Calculated properties

According to WC, ordered Zr₀.₅Hf₀.₅Si₂ (C2/m) (on the lattice of ZrTiSi4) has an average DOS within approximately ±0.4 eV of the Fermi level of 0.260 states/eV per atom.
At the DFT (r2SCAN) level, RuCo2Ni2Si10 (I4mm) (at 12 GPa) shows an average DOS within approximately ±0.4 eV of the Fermi level of 0.240 states/eV per atom.
At the DFT (r2SCAN) level, SnSi₁₁ (C222) (+0.8% biaxial strain in the (001) plane) shows an average DOS within approximately ±0.4 eV of the Fermi level of 0.342 states/eV per atom and a half-trace of the in-plane stress tensor (compression negative) of 1.601 GPa.
According to DFT (PBE), ordered FeW₀.₅Mo₀.₅O₄ (P2) (+1.6% biaxial strain in the (010) plane, other dimensions held) has an average DOS within approximately ±0.4 eV of the Fermi level of 0.480 states/eV per atom, a near-E_F spin polarization of -99.47 %, a largest on-site spin moment of 3.634 Bohr magnetons, an energy relative to the unstrained structure of 5.446 meV/atom and a half-trace of the in-plane stress tensor (compression negative) of 5.117 GPa.
According to DFT (PBEsol), Ni₂Co₃Si₁₀ (R3̄m) (-2% uniaxial strain along [1-100]) has an average DOS within approximately ±0.4 eV of the Fermi level of 0.231 states/eV per atom, an energy relative to the unstrained structure of 3.345 meV/atom and a longitudinal stress in uniaxial tension (+) or compression (−) of -4.348 GPa.
According to DFT (PBEsol), ordered W₀.₇₅Mo₀.₂₅Te₂ (Pm) (+3% biaxial strain in the (001) plane) has an average DOS within approximately ±0.4 eV of the Fermi level of 0.347 states/eV per atom.
According to DFT (PBE), Zr₃Hf₃CN₅ (Cm) (+2% uniaxial strain along [100]) has an average DOS within approximately ±0.4 eV of the Fermi level of 0.267 states/eV per atom, an energy relative to the unstrained structure of 5.346 meV/atom and a longitudinal stress in uniaxial tension (+) or compression (−) of 6.989 GPa.
According to DFT (PBE), ordered VW₀.₅Mo₀.₅Te₄ (P6̄m2) has an average DOS within approximately ±0.4 eV of the Fermi level of 0.314 states/eV per atom, a near-E_F spin polarization of -15.89 % and a largest on-site spin moment of 1.311 Bohr magnetons.
According to DFT (LDA), Nb₅HfN₆ (P6̄m2) has an average DOS within approximately ±0.4 eV of the Fermi level of 0.243 states/eV per atom.
At the DFT (PBEsol) level, mu-Co₇Mo₆ (+1.6% biaxial strain in the (0001) plane, other dimensions held) shows an average DOS within approximately ±0.4 eV of the Fermi level of 1.216 states/eV per atom, a near-E_F spin polarization of -6.07 %, a largest on-site spin moment of 1.112 Bohr magnetons and a half-trace of the in-plane stress tensor (compression negative) of 10.14 GPa.
At the DFT (PBE) level, AlTaN₂ (P6̄) (remark: doubtful) shows an average DOS within approximately ±0.4 eV of the Fermi level of 0.278 states/eV per atom.
According to optB88-vdW, TiNb3Ir8 (P-4m2) has an average DOS within approximately ±0.4 eV of the Fermi level of 1.248 states/eV per atom.